{"formula": "SrCoMoN3", "sg": "Cc", "xc": "r2SCAN meta-GGA", "volume [A^3/atom]": 13.9}
{"formula": "ordered TlSe0.5S0.5", "sg": "#127", "xc": "HSE06+D3", "volume [A^3/atom]": 25.9}
{"formula": "ZrSe2 (zirconium(IV) selenide)", "sg": "#166", "xc": "r²SCAN+rVV10", "volume [A^3/atom]": 26.4}
{"formula": "SrCr3Ga5", "sg": "Amm2", "xc": "r2SCAN meta-GGA", "volume [A^3/atom]": 18.4}
{"formula": "Ta3Mo3C", "sg": "#99", "case": "spin-unpolarized", "xc": "r2SCAN meta-GGA", "volume [A^3/atom]": 15.3}
{"formula": "CaBiFeO4", "sg": "#107", "xc": "r²SCAN+U", "volume [A^3/atom]": 12.8}
{"formula": "Sr3Nb2CS4", "sg": "#15", "xc": "r²SCAN+rVV10", "volume [A^3/atom]": 22.7}
{"formula": "CaScIO6", "sg": "#163", "xc": "r2SCAN meta-GGA", "volume [A^3/atom]": 13.3}
{"formula": "La5Mn3N8", "sg": "#63", "xc": "r2SCAN meta-GGA", "volume [A^3/atom]": 15.1}
{"formula": "Fe2NiPt", "sg": "#123", "xc": "r2SCAN meta-GGA", "volume [A^3/atom]": 12.6}
{"formula": "ordered Zr0.75Ti0.25B2", "sg": "#47", "xc": "r2SCAN meta-GGA", "volume [A^3/atom]": 9.9}
{"formula": "LaNb3Te3O18", "sg": "#164", "xc": "GGA-PBEsol", "volume [A^3/atom]": 13.8}
{"formula": "AuAlSi2", "sg": "C2/m", "xc": "r2SCAN meta-GGA", "volume [A^3/atom]": 18.7}
{"formula": "CuAuSe", "sg": "#62", "xc": "r2SCAN meta-GGA", "volume [A^3/atom]": 20.1}
{"formula": "TiRuO4", "sg": "#13", "xc": "r2SCAN meta-GGA", "volume [A^3/atom]": 10.4}
{"formula": "KTlHfTiTe4", "sg": "#10", "xc": "r2SCAN meta-GGA", "volume [A^3/atom]": 31.1}